We ran RPBE//r2SCAN+rVV10 on the etch step F(g) → F (on its neighbour Si), with the surface's Si-Si parted (the first reaction of F• near the Si-Si back bond of (*Si)2(*SiF)SiF) on (2×1)-reconstructed Si(100) carrying one F on every dimer atom (simulation cell with a 1.18 nm² cross-section parallel to the surface) (remark: not checked against measurements) and found that its energy of the product relative to the separated reactants is -3.03 eV. When the reaction O-[C3H9Si]* + Mo(NtBu)2(NMe2)2 → O-Mo(NtBu)2(NMe2)* + [C3H9Si]NMe2 (Mo(NtBu)2(NMe2)2 = bis(tert-butylimido)bis(dimethylamido)molybdenum) at a full inhibitor layer of (dimethylamino)trimethylsilane (bound by SiMe3(NMe2) + H* → SiC3H9* + C2H7N; 2.8 per nm²), less one molecule per cell, on amorphous SiO2 with 4.1 OH per nm² (1.45 nm² cell) is calculated with r2SCAN+rVV10 (remark: not checked against measurements; one patch of a glass that a learned potential made; the slab has a lower form), the reaction energy with the products still adsorbed, referenced to the separated reactants is 0.82 eV and the ΔE, separated reactants → separated products is 0.37 eV. When the SiCl2I2(a) → SiCl2I(a) + I(a) step on the C49-TiSi2(021) slab terminated by Si (bulk cell with a < c < b) is calculated with r2SCAN+rVV10//rev-vdW-DF2 (remark: not checked against measurements; the surface itself rearranges; a bond is so stretched that an adsorbate may be little more than its pieces), the ΔE_rxn (species adsorbed separately) is -1.71 eV. We ran RPBE//rev-vdW-DF2 on the reaction CH3CHCH2N(CH3)CH3* → CH3CHCHN(CH3)CH3* + H* on Al-terminated θ-CuAl2(001) (remark: not checked against measurements) and found that its ΔE_rxn (species adsorbed separately) is 0.57 eV. When the reaction [C2H3O2]* + MoCp2H2 → H* + [C2H3O2]MoH(C5H5)2* (MoCp2H2 = bis(cyclopentadienyl)dihydridomolybdenum) at a full inhibitor layer of acetic acid (bound by AcOH + OH* → C2H3O2* + H2O; 5.4 per nm²), less one molecule per cell, on OH-terminated amorphous Al2O3 (7.2 OH nm⁻²) (cell footprint 1.11 nm²) is calculated with rev-vdW-DF2//r2SCAN+rVV10 (remark: not checked against measurements; one patch of a glass that a learned potential made; the reference layer relaxed to a lower form; the slab has a lower form), the reaction energy with the products still adsorbed, referenced to the separated reactants is 1.26 eV. When H loss from adsorbed Mo(NH2)Br to give Mo(NH)Br* and H* on β-Mo2N(001) with Mo/N termination is calculated with optB88-vdW//rev-vdW-DF2 (remark: this method puts whole depositions too far uphill; the program warned about an electronic state), the ΔE_rxn (species adsorbed separately) is 0.01 eV. We ran r2SCAN+rVV10//rev-vdW-DF2 on the reaction star-C4* → CCC* + C* on Si-terminated tetragonal MoSi2(112) (star-C4: three bare carbon atoms around a fourth) (remark: not checked against measurements; the surface itself rearranges) and found that its ΔE_rxn (species adsorbed separately) is -0.38 eV. We ran r2SCAN+rVV10//rev-vdW-DF2 on the reaction Ru(dmpd)2* → Ru(dmpd)* + dmpd* on Ru(10-11) (dmpd: 2,4-dimethylpentadienyl) (remark: this method puts whole depositions too far uphill) and found that its ΔE_rxn (species adsorbed separately) is -4.84 eV. When the reaction N-H* + N-SiHCl2* → (N)2SiHCl* + HCl (later ligand exchange; following N-H* + SiHCl3 → N-SiHCl2* + HCl; the grafted Si is bonded to one NH of the surface) on β-Si3N4(0001) with 6.0 NH2 and 6.0 NH per nm² (1.50 nm² cell) is calculated with HSE06-D3(BJ)//r2SCAN+rVV10 (remark: not checked against measurements), the ΔE_rxn (separated products) is 1.81 eV, the reaction energy to the separated products at the best site found is 1.09 eV, the ΔE(ads. products), pre-desorption reaction energy is 0.85 eV and the energy needed to release the adsorbed product into the gas phase is 0.96 eV. We ran r2SCAN+rVV10 on the reaction C4H7O* + H2 → butanal + H* at a full inhibitor layer of butanal (bound by butanal → C4H7O* + ½ H2; 5.9 per nm²) on Mo (110), bare (cell footprint 1.54 nm²) (remark: this method missed its lab check on layers' densities and losses; the reference surface relaxed to a lower form) and found that its reaction energy with the products still adsorbed, referenced to the separated reactants is -0.89 eV, its ΔE, separated reactants → separated products is 0.95 eV and its energy cost of desorbing the volatile by-product is 1.84 eV. When the *AlH(N(CH3)3) → *Al(N(CH3)3) + *H step on copper (111) is calculated with RPBE//rev-vdW-DF2 (remark: this method puts whole depositions too far uphill), the ΔE_rxn (species adsorbed separately) is 0.14 eV. We ran RPBE//rev-vdW-DF2 on CNH* dissociation into NH* and C* on W(110) (remark: not checked against measurements) and found that its ΔE_rxn (species adsorbed separately) is -1.13 eV. We ran HSE06-D3(BJ)//r2SCAN+rVV10 on the reaction O-[C3H7Cl2Si]* + HfCp(NMe2)3 → O-Hf(C5H5)(NMe2)2* + [C3H7Cl2Si]NMe2* (HfCp(NMe2)3 = (cyclopentadienyl)tris(dimethylamido)hafnium) at a full inhibitor layer of trichloro(propyl)silane (bound by Si(nPr)Cl3 + H* → SiC3H7Cl2* + HCl; 2.5 per nm²), less one molecule per cell, on OH-terminated amorphous HfO2 (6.7 OH nm⁻²) (cell footprint 1.19 nm²) (remark: not checked against measurements; one patch of a glass that a learned potential made; other bonds change too) and found that its reaction energy with the products still adsorbed, referenced to the separated reactants is -1.02 eV. We ran optB88-vdW//r2SCAN+rVV10 on the reaction aniline → NHPh* + H* (by N-H scission, on the surface's metal atoms) on bare tetragonal W2N(001), of the β-Mo2N type (1.46 nm² cell) (remark: not checked against measurements; its electronic state is in doubt; the slab has a lower form) and found that its reaction energy with the products still adsorbed, referenced to the separated reactants is -3.33 eV. We ran r2SCAN+rVV10 on the etch step *AlCl + *Cl → AlCl2(g) (the Al is an adatom, and takes Cl from the terrace) on RuAl(110) with 6.0 Cl per nm² on its terrace (1.00 nm² cell) (remark: not checked against measurements; its electronic state is in doubt; r2SCAN+rVV10's magnetism here may be an artefact; the open-shell product is less sure) and found that its ΔE_rxn (to separated products) is 3.98 eV and its energy of the desorbed gaseous product relative to its adsorbed state is 3.80 eV. When the reaction Si-N + NH3 → Si-NH2 + H-N of one molecule with one Si-N bond in amorphous Si4O5N2 (at one 1.71 Å bond picked as typical, with the attacked Si bonded to 1 O and 3 N, and the leaving N to 3 Si at angles of 113° and 119° to the bond) is calculated with PBE0-D3(BJ) on r2SCAN+rVV10 geometries (remark: the same calculation in r2SCAN+rVV10 missed its lab check on reaction energies; a learned potential made the glass; the attacked bond doesn't fully break), the energy of reaction from the separated gas molecule and glass, negative when energetically favored is 1.64 eV. When the reaction TiCl4 → TiCl3* + Cl* at a full inhibitor layer of butanethiol (bound by BuSH → C4H9S* + ½ H2; 5.6 per nm²) on TiN(100) (clean surface) (cell footprint 1.78 nm²) is calculated with rev-vdW-DF2//r2SCAN+rVV10 (remark: not checked against measurements; other bonds change too; the inhibitors move aside, over an unknown barrier; the reference layer relaxed to a lower form), the reaction energy with the products still adsorbed, referenced to the separated reactants is 1.18 eV. We ran optB88-vdW//r2SCAN+rVV10 on the reaction BuPO3H2 → O2P(OH)Bu* + H* (by O-H scission, with the H going to the surface's N; BuPO3H2 = butylphosphonic acid) on bare cubic TaN(100), distorted (cell footprint 1.54 nm²) (remark: not checked against measurements; a structure isn't fully relaxed; its electronic state is in doubt; the ideal slab's distortion is peculiar to this cell) and found that its reaction energy with the products still adsorbed, referenced to the separated reactants is -3.26 eV. When the elementary step Mo(PF3)* → Mo* + PF3* on the Si-terminated Mo3Si(110) slab is calculated with r2SCAN+rVV10//rev-vdW-DF2 (remark: this method puts whole depositions too far uphill), the ΔE_rxn (species adsorbed separately) is -0.06 eV. When the reaction HCHO* → HCO* + H* on Si-terminated NiSi2(111) is calculated with optB88-vdW//rev-vdW-DF2 (remark: not checked against measurements), the ΔE_rxn (species adsorbed separately) is 0.56 eV. We ran RPBE//rev-vdW-DF2 on dissociation of adsorbed CH3C into adsorbed CH2C and an adsorbed H atom on Si-terminated PtSi(011) (axes b < a < c) (remark: not checked against measurements; the surface itself rearranges) and found that its ΔE_rxn (species adsorbed separately) is -0.24 eV. We ran RPBE//rev-vdW-DF2 on the bond scission of adsorbed HCO that gives CH* and O* on rhodium (111) (remark: not checked against measurements) and found that its ΔE_rxn (species adsorbed separately) is -0.28 eV. We ran rev-vdW-DF2 on the dissociation step *HCOOH → *HCO + *OH on the (111) facet of Ir (remark: not checked against measurements) and found that its ΔE_rxn (species adsorbed separately) is 0.11 eV. We ran r2SCAN+rVV10 on the reaction [C4H9S]* + MoCl5 → Cl* + [C4H9S]MoCl4 at a full inhibitor layer of butanethiol (bound by BuSH + OH* → C4H9S* + H2O; 3.0 per nm²), less one molecule per cell, on hydroxylated m-ZrO2(-111) with 4.5 bridging OH/nm² (cell footprint 1.33 nm²) (remark: not checked against measurements) and found that its ΔE, separated reactants → separated products is -0.34 eV.